## wurtzite-stannite Cu2ZnSiS4
an independent-particle absorption spectrum (r2SCAN+rVV10, shifted to HSE06's gap) results
calculated absorption onset relative to the band gap: 0.28 eV
Δn(589 nm): 0.092
refractive index at a wavelength of 589 nm: 2.64